unsupported (-111) nanosheet comprising 4 cationic layers of m-HfO2 (P21/c), clean slab; r2SCAN+rVV10 (remark: not checked against measurements); ECoN in cation layer 1 from the surface (mean of both sides) 5.8; ECoN in cation layer 2 from the surface (mean of both sides) 6.8
a free-standing (-111) film of 8 cation layers cut from monoclinic (P21/c) Hf0.5Zr0.5O2, Hf and Zr in alternate planes, with 4 × (O replaced by 2 F) on each face per 44 Å² cell; r2SCAN+rVV10 (remark: not checked against measurements); effective coordination number (ECoN) of cation layer 1 from the higher-vacuum-level surface 6.5; effective coordination number (ECoN) of cation layer 2 from the higher-vacuum-level surface 6.7; effective coordination number (ECoN) of cation layer 3 from the higher-vacuum-level surface 6.7; effective coordination number (ECoN) of cation layer 4 from the higher-vacuum-level surface 6.7; effective coordination number (ECoN) of cation layer 5 from the higher-vacuum-level surface 6.7; effective coordination number (ECoN) of cation layer 6 from the higher-vacuum-level surface 6.7
slab model of the orthorhombic Pca21 ZrO2 (110) surface (free-standing, 8 cation layers), polar c axis, +3% in-plane biaxial strain, unpassivated; r2SCAN+rVV10 (remark: not checked against measurements); ECoN in cation layer 1 from the surface (mean of both sides) 5.0; ECoN in cation layer 2 from the surface (mean of both sides) 6.3; ECoN in cation layer 3 from the surface (mean of both sides) 6.6; ECoN in cation layer 4 from the surface (mean of both sides) 6.5